| crystal | space group | case | method | result | observed |
|---|---|---|---|---|---|
| Al$_2$CaTe$_4$ | P4/nbm, tetragonal | (100) face, 4.0 Å slab | HSE03 | CBM depth below vacuum 3.3 eV | - |
| In$_6$IrSe$_2$S | P1, triclinic | tellurium at the selenium position (5-fold site), 1 out of 6 | HSE | density of states within about 0.4 eV of the Fermi energy 0.142 states/eV per atom | - |
| SnCu$_2$Sc$_2$ | Cmmm, orthorhombic | (110) face, 3.9 Å slab | SevenNet-0 (machine-learned potential) | surface energy σ 1.3 J m-2 | - |
| BGO (Bi$_4$Ge$_3$O$_{12}$) | - | silver at the germanium position, 1 out of 6 | HSE | theoretical largest eigenvalue gap in the neighborhood of the Fermi level 2.704 eV; theoretical electronic gap between occupied and empty levels 0.000 eV; net spin magnetisation per cell 1 Bohr magnetons; largest atomic spin magnetic moment 0.077 Bohr magnetons | undoped Bi4Ge3O12 (eulytite, I-43d): band gap 4.1 eV (298 K, approximate value) |
| CuAg$_2$ | C2/m, monoclinic | palladium at the silver position (site 3 of 3), 1 out of 24 | r²SCAN | energy of substitution -0.3 eV | - |
| ZrCuF$_6$ | C2/m, monoclinic | (001) face, 8.3 Å slab | r2SCAN+D3(BJ)-ATM | CBM depth below vacuum 7.2 eV | - |
| SrMnNiGe2 | I-4m2 | neutral Sr interstitial, 25-atom cell, from the pure elements | r²SCAN | formation enthalpy 4.3 eV | - |
| NiSnSb | R-3m | In substituting for Sn, 12.5% In | optB88-vdW | density of states within about 0.4 eV of the Fermi energy 0.506 states/eV per atom | - |
| Sr$_8$AsP$_5$ | I$\bar{4}$, tetragonal | calcium at the strontium position (site 1 of 2), Ca doping level: 6.25% | GGA-PBEsol | density of states within about 0.4 eV of the Fermi energy 0.828 states/eV per atom | - |
| hexagonal VSi$_2$ | - | (11$\bar{2}$0) face, 5.3 Å slab | r²SCAN | surface energy σ 2.3 J m-2 | - |
| IrPd3Al4 | R3 | neutral Al vacancy (next to 6 Al, 1 Ir and 6 Pd), 32-atom cell, from the pure elements | GGA-PBEsol | formation enthalpy 2.8 eV | - |
| In$_6$N$_2$P$_3$As | P3m1, trigonal | - | GGA-PBEsol | theoretical electronic gap between occupied and empty levels 0.000 eV | - |